First-principles data

Task: estimate the rVV10 result for ZrReSe₄ in C2/m, #12.
Answer: lowest Γ-point phonon frequency excluding acoustic modes (imaginary reported as negative) -47.67 cm-1

Task: estimate the HSEsol result for sulfur on the oxygen site (site 2 of 3) in CaMg₃O₄ in Pmmm, #47 (sublattice concentration 1/16).
Answer: calculated maximum gap around the Fermi energy 5.205 eV and calculated energy gap between occupied and unoccupied states 5.205 eV

Task: estimate the PBEsol result for Cr substituting for Nb in VTa2NbC4 in R-3m (1 in 4) (remark: doubtful).
Answer: total spin magnetic moment of the cell 1.181 Bohr magnetons

Q: What does OFR2 give for a neutral platinum vacancy (5-fold site) in Sr₂Pt₃AuGe₄ in P4̄m2, #115 (30-atom supercell)?
A: The density of states N(E) averaged over approximately EF ± 0.4 eV is 0.443 states/eV per atom.